Calculated properties

## Ca3BBiO3 [P63/mmc]
PBEsol results
volume: 18.3 Å³ per atom

## Mo4N3 [I4/mmm], on the lattice of Nb4N3
PBEsol results
lowest optical phonon at the zone centre (negative if imaginary): -287.4 cm⁻¹

## Y4HfZrN6 [C2/m, no. 12], (001) in-plane biaxial strain of -1.2%
r²SCAN results
longest distance from N to its first shell of neighbours: 2.465 Å
strain normal to the (001) plane: 0.644 %

## TiFe2Pb [Fm-3m]
PET-OMat-S (machine-learned potential) results
bulk modulus: 152 GPa

## Zr2W [C2/m, no. 12]
PBEsol results
density: 10.30 g/cm³
mean distance to the nearest neighbour: 2.784 Å
lattice constant a: 10.69 Å
lattice constant b: 3.284 Å
lattice constant c: 7.167 Å
β of the conventional cell: 110.1 °

## LaBiO2Se [P2_1/m, no. 11], +3% [001] uniaxial strain
PBEsol results
energy relative to the unstrained cell: 5.955 meV/atom
uniaxial stress, positive in tension: 3.045 GPa

## Sc2ZrGa [Pmm2, no. 25]
PBEsol results
Poisson's ratio (Hill average): 0.297
longitudinal speed of sound in a polycrystal: 4.989 km/s
transverse speed of sound in a polycrystal: 2.681 km/s
elastic Debye temperature: 325.8 K

## Ga5AlP3Sb3 [P3m1, no. 156]
PET-MAD-S 1.6 (machine-learned potential) results
energy of formation: -0.34 eV per atom

## NiSnGe [F-43m, no. 216]
optPBE-vdW results
bulk modulus: 86 GPa

## LiAlI4 [I-4, no. 82]
PBEsol results
elastic Debye temperature: 91.93 K

## ZrPtCuAl [F-43m, no. 216]
PBEsol results
elastic Debye temperature: 225.8 K

## Co4HfZrSi4 [Cmmm, no. 65]
HSE06 results
density of states within about 0.2 eV of the Fermi level: 0.293 states/eV per atom

## ZrVB4 [Immm, no. 71]
r²SCAN results
density: 5.627 g/cm³
mean distance to the nearest neighbour: 1.982 Å
lattice constant a: 3.085 Å
lattice constant b: 5.322 Å
lattice constant c: 6.664 Å
mean distance from the Zr site to its 12 nearest neighbours: 2.442 Å

## Zr4AuGa [I422]
SG4 results
volume: 20.2 Å³ per atom

## Cd3HgS3Te [P3m1]
PBEsol results
volume: 27.0 Å³ per atom

## Ru4RhAg [P-6m2, no. 187]
PET-MAD-S 1.6 (machine-learned potential) results
volume: 14.1 Å³ per atom